Computed values

We ran r2SCAN meta-GGA on zinc indium arsenide (Zn2InAs2) (P-3m1, #164) and found that its bulk resistivity times mean free path along the axis where the product is largest is 23.8 ×10⁻¹⁶ Ω m². We ran r2SCAN meta-GGA on Ge2Pd4Sc3Si2 (Immm, #71) and found that its cell volume per atom is 16.5 Å³/atom. When AuInSn2 intermetallic (Cmcm, #63) is calculated with r2SCAN meta-GGA, the tin 5s occupation number per atom is 1.6, the EF-referenced center of mass of the occupied Sn 5s partial DOS is -6.84 eV, the tin 5p occupation number per atom is 2.5 and the EF-referenced center of mass of the occupied Sn 5p partial DOS is -3.21 eV. We ran r²SCAN+rVV10 on BBiY3 (Pm-3m, #221) and found that its CIELAB lightness L* is 70, its a* value is 5, its b* value is 3 and its C* value in CIELAB color space is 5.